{"formula": "NbMoI8 (niobium molybdenum iodide)", "sg": "Ccc2", "xc": "r²SCAN+rVV10", "current spin polarization along the optimal direction [%]": 0.0, "largest altermagnetic splitting between spin-up and spin-down bands [eV]": 0.00, "average altermagnetic (AM) splitting of opposite-spin bands [eV]": 0.000, "altermagnetic (AM) stabilisation energy ΔE = min(E_non-AM) − min(E_AM) [meV per magnetic atom]": -22.3}
{"formula": "ZnMnCl4 (zinc manganese chloride)", "sg": "P2/m", "xc": "r²SCAN+U+rVV10", "current spin polarization along the optimal direction [%]": 0.0, "largest altermagnetic splitting between spin-up and spin-down bands [eV]": 0.00, "average altermagnetic (AM) splitting of opposite-spin bands [eV]": 0.000}
{"formula": "RbNiBr3", "sg": "P63/mmc", "xc": "r²SCAN+U+rVV10", "current spin polarization along the optimal direction [%]": 0.0, "largest altermagnetic splitting between spin-up and spin-down bands [eV]": 0.00, "average altermagnetic (AM) splitting of opposite-spin bands [eV]": 0.000, "altermagnetic (AM) stabilisation energy ΔE = min(E_non-AM) − min(E_AM) [meV per magnetic atom]": -2.7}
{"formula": "KIrBr2F4", "sg": "C2/c", "xc": "r2SCAN", "current spin polarization along the optimal direction [%]": 0.0, "largest altermagnetic splitting between spin-up and spin-down bands [eV]": 0.00, "average altermagnetic (AM) splitting of opposite-spin bands [eV]": 0.000, "altermagnetic (AM) stabilisation energy ΔE = min(E_non-AM) − min(E_AM) [meV per magnetic atom]": -9.8}
{"formula": "K2OsCl4F2", "sg": "I4/mmm", "xc": "r²SCAN+rVV10", "current spin polarization along the optimal direction [%]": 0.0, "largest altermagnetic splitting between spin-up and spin-down bands [eV]": 0.00, "average altermagnetic (AM) splitting of opposite-spin bands [eV]": 0.000}
{"formula": "VClF2", "sg": "C2/c", "xc": "r²SCAN+U", "current spin polarization along the optimal direction [%]": 0.0, "largest altermagnetic splitting between spin-up and spin-down bands [eV]": 0.00, "average altermagnetic (AM) splitting of opposite-spin bands [eV]": 0.000}
{"formula": "AlCrO3 (aluminum chromium oxide)", "sg": "R32", "xc": "r²SCAN+U", "current spin polarization along the optimal direction [%]": 0.0, "largest altermagnetic splitting between spin-up and spin-down bands [eV]": 0.00, "average altermagnetic (AM) splitting of opposite-spin bands [eV]": 0.000, "altermagnetic (AM) stabilisation energy ΔE = min(E_non-AM) − min(E_AM) [meV per magnetic atom]": -3.7}
{"formula": "stannite CCoTS", "xc": "r2SCAN", "current spin polarization along the optimal direction [%]": 0.0, "largest altermagnetic splitting between spin-up and spin-down bands [eV]": 0.00, "average altermagnetic (AM) splitting of opposite-spin bands [eV]": 0.000}